Calculated properties

- LaBiScAlO6 (R3): MACE-MPA-0 (machine-learned potential) polycrystalline shear modulus in the Voigt-Reuss-Hill approximation 73.89 GPa, polycrystalline Young's modulus (Hill) 189.1 GPa, second-order elastic constant C11 269.6 GPa, second-order elastic constant C12 115.1 GPa, second-order elastic constant C13 80.08 GPa, second-order elastic constant C33 213.7 GPa
- ZrSn₂Te₆ (P3̄1m): HSE06 DOS within ~0.2 eV of EF 0.755 states/eV per atom
- ordered CdS₀.₆₂₅Te₀.₃₇₅ (P3m1): HSE06 calculated lowest direct band-gap energy E_dir 0.704 eV
- half-Heusler ZrPtSn, +1.5% strain applied along the [001] axis: r2SCAN crystallographic density Dx 10.30 g/cm^3, average nearest-neighbor distance ⟨dNN⟩ 2.768 Å, shortest bond length from Zr to its first coordination sphere 2.768 Å, distance from zirconium to the furthest atom in its first coordination sphere 2.768 Å, avg. transverse strain εT -0.469 %
- Cs₂HfBr₅I (I4mm), +2% strain applied along the [110] axis: mTASK calculated lowest direct band-gap energy E_dir 4.045 eV
- La2Mn2O3Te2 (I4/mmm), -0.8% biaxial strain in the (100) plane: HSE06 (remark: doubtful: the result may have an error that comes from the set-up or the analysis) largest local magnetic moment (spin contribution) 4.237 μB
- LiSrP (P6̄m2), (112̄0)-plane biaxial strain: -1.2%: SG4 average volume per atom 21.4 Å^3/atom
- ScRhPt2 (P4/mmm), +1% uniaxial strain along [100]: PET-OMat-S (machine-learned potential) lowest optical phonon frequency at Γ (imaginary shown as negative) 117.1 1/cm
- Sr₂IrPtCN (F222): LDA calculated electronic band gap 0.00 eV
- ordered Hf₀.₅Zr₀.₅O₂ (Pc): PBEsol one-third of the trace of the high-frequency dielectric tensor 5.329, long-wavelength index of refraction (isotropic average) 2.308
- Ti2VSi2 (P4/mbm), -1% uniaxial strain along [110]: BEEF-vdW DOS within ~0.2 eV of EF 0.557 states/eV per atom, E(ε) − E(0) 1.225 meV atom⁻¹, uniaxial stress (tension positive) -2.745 GPa
- Os₂N (P6₃/mmc): TM formation enthalpy 0.72 eV/atom
- RaInO₆I (P312): PBEsol static εr 10.1
- Na2PbGeTe3Se (Cm): PBEsol (remark: doubtful) static εr 29.3
- V2N (Pnnm): RPA@r²SCAN formation enthalpy -0.95 eV/atom; vs experiment: V2N (P-31m): formation enthalpy -264.5 kJ/mol (298 K)
- Sc₂HfCu (P4/mmm), -1% strain applied along the [001] axis: MACE-MPA-0 (machine-learned potential) (remark: without LO-TO splitting) highest phonon wavenumber at q = 0 (without LO–TO splitting) 179 1/cm